Computed values

compound, symmetry, case, method, remark, relative energy ΔE with respect to the preferred site at the step [eV]
hexagonal ruthenium (Ru), P63/mmc, "atomic O adsorbate on the (0001)-oriented surface, unreconstructed, with the B step (close-packed, with a triangular microfacet), on the vicinal (01-19) surface with terraces 10.5 Å wide on average, between A and B steps in turn, one O per 8.1 Å of step, with O at the step, bonded to 2 Ru of the step's edge and 1 Ru of the step's foot", GGA-PBEsol, not checked against measurements; on a coarse k-mesh; may be a saddle, 0.64